formula & symmetry & case & functional & remark & result \\
\hline
Al$_{8}$Mo$_{3}$ & C2/m & V_Al–V_Mo complex, β = 101° & r²SCAN & not checked against measurements; a lower path may exist; uses lower magnetic states in which it wasn't relaxed; the path runs obliquely to this direction & migration volume (along a) 5.5 Å³; Vineyard attempt frequency (along a) 28 THz; magnitude of the saddle's imaginary frequency (along a) 3.2 THz \\
H interstitial in amorphous InGaZnO$_{4}$ & - & charge -1, H coordinated by Zn at 1.71 Å and In at 1.93 Å, nearest-neighbour O of H at 2.53 Å & r²SCAN & a learned potential made the glass; this method's wavenumbers just missed their lab check & highest harmonic wavenumber of H 1562 cm-1; Bader charge of H -0.45 e \\